DFT results

Li25Zr12CN23 (Cm, #8) / HSE / computed band gap Eg 2.44 eV